Simulation summary

Q: What does LAK on r2SCAN geometries give for a Zn atom (bonded to 4 O at 1.93 to 2.00 Å) in amorphous mixed oxide of indium, gallium and zinc in the atomic proportions 1:3:2 (pristine structure from quench run 6) (remark: such values missed their lab check; a learned potential made the glass)?
A: The quadrupole coupling C_Q of ⁶⁷Zn is 22.3 MHz.